First-principles data

[r²SCAN] Li2MgHfSe4 [P2/m]: nearest-neighbour bond length d(Hf–Se) = 2.66 Å, nearest-neighbour bond length d(Mg–Se) = 2.71 Å, nearest-neighbour bond length d(Li–Se) = 2.72 Å